DFT results

When W3NbSi8 (#123) is calculated with PBEsol, the electronic density of states near the Fermi level (within about 0.4 eV) is 0.203 states/eV per atom. We ran optB88-vdW on Ag2Ca (#74) and found that its electronic density of states near the Fermi level (within about 0.4 eV) is 0.412 states/eV per atom.